At the HSE06 on r2SCAN geometries (VASP) level, Tl_Al at the (111) intrinsic stacking fault in aluminum nitride (AlN) (space group F-43m, No. 216) (in the q = 0 charge state) (remark: not checked against measurements) shows a segregation energy at the site closest to the fault plane (negative = bound) of 0.261 eV and a minimum segregation energy among sites near the fault, negative if attractive of -0.004 eV.
According to ωB97M-V//PBE0-D3(BJ), the gas-phase reaction Cu(iPr-amd) → Cu(CH3) + CH3CH(CH3)NC(CH3)NCHCH3 (iPr-amd: N,N'-diisopropylacetamidinate) (remark: not checked against measurements) has a 298 K enthalpy of reaction of 135.1 kJ mol⁻¹.
According to transition-state theory on HSE06-D3(BJ)//r2SCAN+rVV10 with a CCSD(T) cluster correction, the reaction GeH4(g) → GeH3* + H* (dissociative adsorption) at two bonded surface atoms (bare Ge and bare Ge) on otherwise H-terminated Ge(110) (1.36 nm² surface cell) (remark: r2SCAN+rVV10 missed its lab check on barriers) has a log10 of the rate in s⁻¹ per unoccupied site for gas-phase reactant at 1 Torr crossing the barrier at 300 °C of -2.7, a log10 of the rate in s⁻¹ per unoccupied site for gas-phase reactant at 1 Torr crossing the barrier at 400 °C of -1.8, a log10 of the rate in s⁻¹ per unoccupied site for gas-phase reactant at 1 Torr crossing the barrier at 500 °C of -1.2, a log10 of the rate coefficient in s⁻¹ for crossing the barrier out of the adsorbed state at 300 °C of 4.0, a log10 of the rate coefficient in s⁻¹ for crossing the barrier out of the adsorbed state at 400 °C of 5.2 and a log10 of the rate coefficient in s⁻¹ for crossing the barrier out of the adsorbed state at 500 °C of 6.1.
At the optB88-vdW//r2SCAN+rVV10 level, the reaction HfCl4 → HfCl3* + Cl* at a full inhibitor layer of ethanol (bound by EtOH → C2H5O* + ½ H2; 5.9 per nm²), less one molecule per cell, on bare Mo(110) (1.54 nm² cell) (remark: not checked against measurements; from a constrained structure, not a true saddle; the inhibitors move aside, over an unknown barrier; the reference layer relaxed to a lower form; the top may be a constrained point on the way into the layer) shows a ΔE‡ relative to the separated reactants of 0.13 eV and a transition-state energy difference between the inhibited and uninhibited surfaces (inhibited − uninhibited, each at its best site) of 2.89 eV.